1. wurtzite GaN (P63mc), S on N's site next to a vacancy of Ga, net spin 2 μB at charge 0 and 1 μB at charge -1: DFT (r2SCAN) (remark: such barriers missed their lab check, and real ones can be far lower) Marcus electron-capture barrier, q = 0 0.53 eV
2. TaAs (I41md), free-standing 1.17 nm thick (001) film, 8 atomic layers, unlike faces with the top one Ta-terminated, with 8.4 O atoms/nm² adsorbed in an ordered layer on the top face, 300 K, current along the less conductive in-plane <100> axis: PBEsol + non-self-consistent spin-orbit coupling on rescaled r2SCAN geometries (remark: not checked against measurements) ballistic electrical conductance per unit transverse length 4.57 G₀/nm, G$_{ballistic}$/A 0.304 ×10¹⁵ S/m², ballistic conductance per unit area relative to bulk 9.21, (σ/τ)/(σ/τ)_bulk at equal constant τ 10.7
3. the reaction Al(N(CH3)2)(hfac)* → Al(hfac)* + N(CH3)2* on Al/Cu-terminated θ-CuAl2(101), hfac: hexafluoroacetylacetonate: rev-vdW-DF2 (remark: this method missed its lab check) E$_{a}$ from the adsorbed reactant 1.06 eV
4. amorphous gallium zinc oxide with an atomic Ga:Zn ratio of 1:2, Ga atom (neighbours O at 1.83, 1.83, 1.87 and 1.89 Å; nearest metal Ga at 2.93 Å; 4.3 Å from the defect) at an O vacancy with one H 2.9 Å away (charge 0; as H on metal; the missing O was bonded to 1 Ga and 3 Zn; the metals nearest to the vacant site are Zn at 1.7 Å, Zn at 1.9 Å, Ga at 3.4 Å, Zn at 3.4 Å and Ga at 3.6 Å): HSE06 on r2SCAN geometries (remark: not checked against measurements; a learned potential made the glass; this method's Ga and In couplings were 30 to 70% too small in two measured radicals; the isotropic part lacks core polarization; this form is never the stable one in HSE06) isotropic hyperfine parameter for ⁶⁹Ga 20.2 MHz, smallest-magnitude principal value of the ⁶⁹Ga hyperfine tensor 19.6 MHz, gallium-69 principal hyperfine parameter A of intermediate magnitude 19.9 MHz, ⁶⁹Ga hyperfine principal value (largest in magnitude) 21.0 MHz
5. MoP (P-6m2, No. 187), free-standing (0001) nanofilm (thickness 1.11 nm), 7 atomic layers, Mo-terminated on both sides, ordered Cl adlayer of 5.5 atoms/nm² on the top surface, T = 300 K, transport along [11-20]: PBEsol on rescaled r2SCAN geometries (remark: not checked against measurements; the adsorbed atoms are so close that they probably repel and overlap) ballistic electrical conductance per unit width with a rigid -0.2 eV shift of the Fermi level 9.31 G₀/nm, ballistic electrical conductance per unit width with a rigid -0.1 eV shift of the Fermi level 9.44 G₀/nm, ballistic electrical conductance per unit width with a rigid +0.1 eV shift of the Fermi level 7.37 G₀/nm, ballistic electrical conductance per unit width with a rigid +0.2 eV shift of the Fermi level 7.19 G₀/nm
6. F-covered cubic TaN(100) at a coverage of 20.8 F atoms/nm², starting from the clean surface, removal of one surface atom as TaF2(g), surface area of 0.77 nm² per cell: RPBE//r2SCAN+rVV10 (remark: not checked against measurements; a rebuilt layer, which a real surface needn't reach; an upper bound; r2SCAN+rVV10's magnetism here may be an artefact; the slab may be too thin; the starting surface has a lower form) ΔE$_{removal}$ at the most favorable site found, with any ligands drawn from the surface 4.37 eV
7. S solutes at the coherent Σ3 (112) twin, tilt axis [1-10], in bcc W, substituted for W, areal solute concentration 2.71 atoms/nm²: PBEsol + Landauer transport (remark: the same calculation in r2SCAN missed its lab check on pure metals' clean boundaries; may not be converged) RA_doped − RA_clean 0.269 fΩ m², RA 1.23 fΩ m², mean electron reflectivity 53.2 %, specific Landauer conductance (per unit area) 0.4314 ×10¹⁵ S/m²
8. bare MgO(100), ligand transfer O* + GeF4 → O-GeF3* + F*, which hands F to a top Mg atom (originally bonded to 5 O), 1.41 nm² cell: r2SCAN+rVV10 (remark: not checked against measurements) pre-reaction adsorption energy, negative for a bound state -2.47 eV, reaction energy from the separated reactants to the product -0.21 eV
9. gas-phase dissociative electron attachment e⁻ + GeH3(NHtBu) → GeH2(NHtBu)⁻ + H: CCSD(T)//ωB97X-D3(BJ) (remark: not checked against measurements) thermochemical onset at 0 K 1.91 eV
10. bare ruthenium (0001) substrate, gain peak (mostly the antisymmetric C-H stretch of CH3 bonded to Ga) in the infrared difference spectrum (after less before, reacting groups only, field normal to the surface, 20 cm-1 line width) of the step GaMe3 → GaMe2* + Me*, in-plane cell area of 1.0 nm²: r2SCAN+rVV10 (remark: such values missed their lab check in r2SCAN+rVV10; the product may have lower forms) ν̃_harm 3112 cm-1
11. hexagonal La2O3 (P-3m1), Al on La's site next to Ge on La's site, charge -1, atom: Ge with 3 O at 1.94 to 1.98 Å, part of the defect: DFT (r2SCAN) ground-state q$_{Bader}$(Ge) 1.26 e
12. monoclinic O$_{2}$Zr (P2$_{1}$/c, No. 14), Ti$_{Zr}$–F$_{i}$, charge -2, spin 1/2, about C1 symmetry, nucleus: Zr with 7 O at 2.08 to 2.25 Å, 3.39 Å from the atom with the most spin: hybrid DFT (HSE06) (remark: hardly checked against measurements for such a metal; the isotropic part is numerically unsure by about 3 MHz; the isotropic part lacks core polarization) ⁹¹Zr principal hyperfine coupling constant of smallest magnitude -3.52 MHz, A(⁹¹Zr) principal value (middle in magnitude) -4.24 MHz, largest-magnitude principal value of the ⁹¹Zr hyperfine tensor -4.47 MHz
13. HfO$_{4}$Zr (Pc, No. 7), Ga$_{Hf}$–Ga$_{Hf}$, polar orthorhombic phase, Hf and Zr in alternate (001) planes, charge -2, atom: O with 1 Ga at 1.92 Å and 2 Zr at 2.02 to 2.16 Å, 1.9 Å from the defect: r2SCAN ΔSCF (remark: such values missed their lab check) oxygen 1s core-electron binding energy minus its value at the same site in the defect-free lattice -1.02 eV, O 1s binding energy minus its site-averaged value in the defect-free lattice -0.79 eV, initial-state contribution to the O 1s core-level shift relative to the same site in the perfect crystal -0.92 eV, ΔE$_{B}$(O 1s) due to final-state effects (vs. the same site in the pristine host) -0.10 eV
14. initially bare diamond(100), with symmetric dimers (2×1), then modified (added F: 4.0 per nm²), recoil ejection of F from the surface, 5.59 eV F recoil perpendicular to and away from the surface, outermost site, 1 F–C surface bond, cell area 1.01 nm², 0 K, one run: r2SCAN molecular dynamics height of the F atom above its initial position at 7.6 fs 0.53 Å, height of the F atom above its initial position at 17.61 fs 1.05 Å, height of the F atom above its initial position at 31.84 fs 1.56 Å, height of the F atom above its initial position at 50.04 fs 2.06 Å
15. amorphous indium gallium oxide with an atomic In:Ga ratio of 1:1, In atom (bonded to 6 O at 2.13 to 2.36 Å), sample 7, generated by quenching, no defect introduced: DFT (r2SCAN) (remark: such values missed their lab check, which had only other elements; a learned potential made the glass) ¹¹⁵In quadrupolar coupling constant C_Q -191 MHz, η (EFG) 0.65
16. perovskite-phase SrHfO$_{3}$ with 1 bismuth and 1 lithium co-substituted for strontium in every 8 formula units, configuration: lowest-energy found, stress: none, space group: Pm, axes: pseudocubic (a ≤ b ≤ c): DFT (PBEsol) (remark: not checked against measurements; the cell is polar, so this may be a frozen ferroelectric's response; includes local shifts around the defects) ionic contribution to the polarization based on formal charges 15.2 μC/cm²
17. Cu at the Σ9 (221)[1-10] symmetric tilt boundary in body-centred cubic Mo, substituted for Mo, areal solute concentration 1.12 atoms/nm²: r2SCAN + Landauer transport (remark: this method missed its lab check on pure metals' clean boundaries; may not be converged) RA_doped − RA_clean -0.040 fΩ m², RA 0.853 fΩ m², mean electron reflectivity 50.5 %, specific Landauer conductance (per unit area) 0.5919 ×10¹⁵ S/m²
18. Ti(N(CH3)2)2Cl2 adsorbed on Si/Ti-terminated Ti5Si3(0001): detailed balance with unit sticking on optB88-vdW//rev-vdW-DF2 (remark: the same calculation in rev-vdW-DF2 missed its lab check on binding energies) log₁₀ of the desorption rate coefficient in s⁻¹ at 200 °C -14.9, log₁₀ of the desorption rate coefficient in s⁻¹ at 300 °C -8.7, log₁₀ of the desorption rate coefficient in s⁻¹ at 400 °C -4.4
19. AlN(0001) terminated by NH$_{2}$ on 75 % and NH$_{3}$ on 25 % of the top-layer Al atoms, one impact of a neutral 50 eV Ar atom, incident along the normal, on a line that passes 0.88 Å from H 0.5 Å above the top and 0.77 Å from H 0.3 Å above the top, slab at 0 K: PBEsol on r2SCAN geometries (remark: not checked against measurements; a longer run might end differently; one trajectory, not a mean) residual energy change ΔE (relaxed slab and departed species at rest minus unperturbed slab and free projectile) 6.98 eV
20. a single Zr adatom at a close-packed step of Al(100): RPBE (remark: the same calculation in r2SCAN+rVV10 missed its lab check on barriers; the adatom is metastable, as it's lower once it enters or rearranges the surface; it may sink or react before it hops) diffusion barrier for hopping along the lower step edge 0.192 eV, E$_{a}$ for step descent by hopping (initial state at the upper step edge) 1.597 eV, activation energy for step descent via the exchange mechanism, starting at the upper edge 0.082 eV
21. beta-N$_{4}$Si$_{3}$, Sc$_{Si}$ defect, charge 0, spin 1/2, about Cs symmetry, nucleus: Sc with 4 N at 1.97 to 2.06 Å, part of the defect, 2.06 Å from the atom with the most spin: PBEsol on HSE06 geometries spin-up minus spin-down electron count in the atom's Voronoi cell -0.004 electrons
22. the aqueous cleavage of the Si-O bond of Si(OH)2-O in the ring Si(OH)2O(SiH2O)3 (a cluster model of SiO2) by HF with HCl, 3 further explicit waters, etchant at 1 mol/L, its parts already together, an alternative to the lowest path found, associative path: ωB97M-V/SMD//B3LYP-D4 (remark: this method missed its lab check) overall free-energy barrier ΔG‡ (25 °C, largest climb from the reactants or any earlier minimum) 57.0 kJ/mol
23. the gas-phase dissociative electron attachment e⁻ + Ni(MeCp)(OH) → Ni(MeCp)⁻ + OH: CCSD(T)//ωB97X-D3(BJ) (remark: not checked against measurements; a ground state's spin is unsure) thermochemical onset at 0 K 3.43 eV
24. a-Al$_{2}$O$_{3}$-coated a-SiO$_{2}$, Si atom (bonded to 4 O at 1.59 to 1.83 Å; 2.3 Å from the defect's centre; 2.2 Å into the amorphous SiO2 from the interface) at an O vacancy (charge +2; 3.1 Å into the amorphous SiO2 from the interface) in a stack: PBEsol ΔSCF on HSE06 geometries (remark: atoms' shifts narrowly missed their lab check; one small model of the interface; atoms move off their sites; the frozen core made Si's shifts 12% too large in test molecules) final-state contribution to the Si 2p core-level shift relative to the same atom without the defect -0.04 eV